CoTaZn in Cmcm, orthorhombic
functional: r²SCAN
optical reflectivity R at 450 nm: 53 %
optical reflectivity R at 550 nm: 56 %
optical reflectivity R at 633 nm: 57 %
optical reflectivity R at 650 nm: 56 %

Ce$_{6}$PaS$_{12}$ in R$\bar{3}$, rhombohedral
functional: r2SCAN+rVV10
number of electrons in occupied 3p states per S atom: 4.5
occupied S 3p band centre relative to E$_{F}$: -2.89 eV

ZnCoTe3O8 in C2
functional: r2SCAN+U
number of electrons in occupied 3d states per Zn atom: 9.9
band center ε_3d − E$_{VBM}$ of occupied Zn states: -4.61 eV
number of electrons in occupied 3d states per Co atom: 7.2
band center ε_3d − E$_{VBM}$ of occupied Co states: -2.35 eV
number of electrons in occupied 5s states per Te atom: 1.4
band center ε_5s − E$_{VBM}$ of occupied Te states: -8.69 eV

Y6CP2 in P21/c
functional: r²SCAN
ρλ product along the least favorable axis: 74.6 ×10⁻¹⁶ Ω m²
current spin polarization: 59 %

BaCu$_{2}$Sb$_{2}$ in I4/mmm, tetragonal
functional: r²SCAN
optical reflectivity R at 450 nm: 46 %
optical reflectivity R at 550 nm: 47 %
optical reflectivity R at 633 nm: 45 %
optical reflectivity R at 650 nm: 44 %

GeMgSe$_{4}$Tl$_{2}$ in I$\bar{4}$2m, tetragonal
functional: r2SCAN+rVV10
V$_{zz}$ at the Ge nucleus: -0.54 ×10²¹ V/m²
germanium electric field gradient (EFG) asymmetry parameter: 0.00
magnitude of the Ge quadrupole coupling constant: 2.56 MHz
frequency of the uppermost Ge NQR line: 0.426 MHz
V$_{zz}$ at the Se nucleus: 30.3 ×10²¹ V/m²
selenium electric field gradient (EFG) asymmetry parameter: 0.00

Al$_{3}$CaLaO$_{7}$ in Cmm2, orthorhombic
functional: r2SCAN shifted to the HSE06 gap
a-axis refractive index at 589 nm: 1.74
n$_{b}$(589 nm): 1.77
real part of the refractive index for E ∥ c at 589 nm: 1.75

WO(PO4) in C2/c
functional: r2SCAN+U
magnetic moment per atom: 0.00 μB per atom

O$_{6}$RhTeY in P$\bar{3}$1c, trigonal
functional: r²SCAN
m*$_{DOS}$ (electrons): 12 mₑ
effective DOS N$_{c}$ (T = 300 K): 1.1e+21 cm^-3
energy difference between the first and second conduction bands: 0.00 eV
m$_{h}$*: 7.1 mₑ
m$_{dh}$*: 21 mₑ
N$_{v}$ at 300 K: 2.4e+21 cm^-3

B$_{4}$ReY in Pbam, orthorhombic
functional: r²SCAN
unscreened free-electron (Drude) plasma energy: 2.52 eV
lowest unscreened intraband plasma energy over electric-field directions: 2.01 eV
lowest plasmon energy ħω_pl: 21.43 eV
solar absorptance at zero transmittance: 53 %
visible transmittance T$_{vis}$ at a film thickness of 10 nm: 28 %
hyperbolic window width: 0.00 eV

MgPt$_{4}$Sn$_{3}$Sr$_{2}$ in P$\bar{4}$m2, tetragonal
functional: r²SCAN
V$_{zz}$ at the Sr nucleus: 1.26 ×10²¹ V/m²
strontium electric field gradient (EFG) asymmetry parameter: 0.64
magnitude of the Sr quadrupole coupling constant: 9.31 MHz
frequency of the uppermost Sr NQR line: 1.50 MHz
V$_{zz}$ at the Mg nucleus: 0.96 ×10²¹ V/m²
magnesium electric field gradient (EFG) asymmetry parameter: 0.00

BaNb$_{2}$O$_{8}$Zr in P$\bar{3}$m1, trigonal
functional: r²SCAN
number of electrons in occupied 5p states per Ba atom: 6.0
band center ε_5p − E$_{VBM}$ of occupied Ba states: -10.27 eV
number of electrons in occupied 4d states per Zr atom: 1.7
band center ε_4d − E$_{VBM}$ of occupied Zr states: -2.91 eV
number of electrons in occupied 4d states per Nb atom: 2.7
band center ε_4d − E$_{VBM}$ of occupied Nb states: -2.66 eV

CaLa$_{5}$Mg$_{4}$ in P4/mmm, tetragonal
functional: r²SCAN
distance between the nearest lanthanum and magnesium atoms: 3.41 Å
distance between the nearest calcium and lanthanum atoms: 3.85 Å

P$_{2}$Rh$_{9}$Sn$_{3}$Y$_{3}$ in P$\bar{6}$2m, hexagonal
functional: r²SCAN
abs. cross section per particle volume (small sphere in water, 400–700 nm): 15 μm²/μm³
abs. cross section per particle volume (small sphere in water, 700–1350 nm): 4.8 μm²/μm³

AlCa$_{2}$Ni$_{6}$Si in R$\bar{3}$, rhombohedral
functional: r²SCAN
hyperbolic window width: 0.00 eV
mean imaginary dielectric constant ε₂ due to interband transitions at wavelengths of 800 to 2500 nm: 32

C9H16O5S in P21
functional: r2SCAN+rVV10
shear modulus μ: 7.9 GPa
Young's modulus: 20.1 GPa
ν: 0.28
mass per unit volume: 1.53 g/cc
bulk modulus: 14.6 GPa
universal anisotropy factor A$_{U}$: 0.74

Ba$_{3}$Rh$_{4}$Sn$_{4}$ in I$\bar{4}$3m, cubic
functional: r²SCAN
density of states at the Fermi level: 0.51 per eV per atom

Bi$_{3}$InMo$_{2}$O$_{12}$ in C2/c, monoclinic
functional: HSE
calculated E$_{g}$: 3.96 eV

Cu$_{2}$GePdSe$_{4}$ in I$\bar{4}$2m, tetragonal
functional: r²SCAN
density of states at the Fermi level: 0.58 per eV per atom

As$_{3}$La$_{4}$S in Cmmm, orthorhombic
functional: r2SCAN+rVV10
optical reflectivity R at 450 nm: 30 %
optical reflectivity R at 550 nm: 31 %
optical reflectivity R at 633 nm: 31 %
optical reflectivity R at 650 nm: 30 %

Na2CeSnBr8 in P2/m
functional: r2SCAN+rVV10
V$_{zz}$ at the Na nucleus: 0.55 ×10²¹ V/m²
sodium electric field gradient (EFG) asymmetry parameter: 0.32
magnitude of the Na quadrupole coupling constant: 1.39 MHz
frequency of the uppermost Na NQR line: 0.704 MHz
V$_{zz}$ at the Sn nucleus: -8.99 ×10²¹ V/m²
tin electric field gradient (EFG) asymmetry parameter: 0.19

As$_{3}$SnZn$_{2}$ in Cc, monoclinic
functional: r2SCAN+rVV10
B$_{0}$: 65 GPa

Sr$_{2}$P$_{4}$O$_{12}$·6H$_{2}$O in P$\bar{1}$, triclinic
functional: r²SCAN
m$_{e}$*: 0.52 mₑ

Mg$_{2}$PdZn$_{3}$ in R$\bar{3}$m, rhombohedral
functional: r²SCAN
volume: 15.9 A^3/atom